Task: estimate the GGA-PBEsol result for ZrNbO4 (P4/mmm) (+3.6% uniaxial strain along [110], other dimensions held).
Answer: density of states N(E) averaged over approximately EF ± 0.2 eV 0.722 states/eV per atom, elastic strain energy 20.01 meV atom⁻¹ and applied uniaxial stress (σ > 0 for tension) 16.94 GPa

Q: What does LDA give for a sheet of InSe?
A: The ionization potential is 6.1 eV.

Q: What does PET-OMat-S (machine-learned potential) give for HfZrGeN (R3m) (+3% uniaxial strain along [0001])?
A: The volume per atom is 16 A^3/atom.

Task: estimate the GGA-PBEsol result for barium zinc fluoride (BaZnF4) (Cmc21) (+0.5% uniaxial strain along [100]).
Answer: lowest zone-center optical phonon frequency (negative if imaginary) 49.60 cm⁻¹, direction-averaged optical dielectric constant 2.569 and polarization-averaged long-wavelength refractive index 1.603
As measured, unstrained BaZnF4 (Cmc21) has a refractive index of 1.49 (at 1060 nm, least principal value).

Task: estimate the GGA-PBE result for pyrite-type palladium diantimonide.
Answer: lowest zone-center optical phonon frequency (negative if imaginary) 58.95 cm⁻¹

Q: What does GGA-PBE give for Ni16Ta6Si7 (Fm-3m)?
A: The volume per atom is 12 A^3/atom.

Task: estimate the HSE result for SrSc2SnO6 (R32).
Answer: calculated smallest direct gap 2.935 eV

Task: estimate the HSE06@PBE result for zinc-blende gallium arsenide (on the lattice of AlAs).
Answer: calculated smallest direct gap 1.188 eV
Measurements on unstrained GaAs (cubic, F-43m) find a band gap of 1.4 eV (298 K).

Q: What does MACE-MPA-0 (machine-learned potential) give for MgZnS2 (Cm) (+2.4% biaxial strain in the (001) plane, other dimensions held)?
A: The elastic strain energy is 10.86 meV atom⁻¹ and the average in-plane stress (tensile positive) is 3.157 GPa.

Task: estimate the r²SCAN result for WSiAs (P4/nmm) (on the lattice of TaSiAs).
Answer: density of states N(E) averaged over approximately EF ± 0.2 eV 0.482 states/eV per atom

Task: estimate the r²SCAN result for Mg4CaBaP4 (P2/m) (+3% biaxial strain in the (100) plane).
Answer: reciprocal of the direction-averaged inverse hole effective mass 0.380 m0 and average in-plane stress (tensile positive) 3.507 GPa

Task: estimate the PET-OMat-S (machine-learned potential) result for Ir4GeSi3 (Pm).
Answer: bulk modulus B 198 GPa

Q: What does SevenNet-0 (machine-learned potential) give for Mg4CdS5 (R3m) (remark: without LO-TO splitting)?
A: The maximum zone-center phonon frequency (no LO-TO splitting) is 350 cm⁻¹.

Q: What does GGA-PBEsol give for CsRbMnH6 (F-43m)?
A: The volume per atom is 18 A^3/atom.

Task: estimate the PBE+D3(BJ) result for In4TeSe2S (P3m1).
Answer: lowest zone-center optical phonon frequency (negative if imaginary) 16.16 cm⁻¹

Task: estimate the r²SCAN+rVV10 result for VWS4 (P-6m2).
Answer: ΔHf -1.0 eV atom⁻¹